DFT results

r²SCAN+rVV10 run on MnPtSe4 (space group C2/m), Mn-site Cr (Cr_Mn), 1 in 6 (remark: not the ground state) finished: ΔE_sub = -0.09 eV
TPSS run on cubic CdO2 (space group Pa-3), neutral vacancy on the Cd sublattice (V_Cd), 24-atom cell (remark: doubtful: the moment doesn't fit the electron count, so bands are partly filled on this k-mesh) finished: total magnetic moment per cell = 1.64 Bohr magnetons, largest local magnetic moment (spin contribution) = 0.113 Bohr magnetons
hybrid DFT (HSE06) run on Ba5Se3STe (space group Imm2) finished: ΔE_mix vs. Immm Ba5Se4Te and Immm Ba5S4Te = 4.914 meV atom⁻¹
HISS+SOC run on CaYPt2 (space group P4/mmm), (110) face, 9.8 Å film finished: calculated Eg = 0.00 eV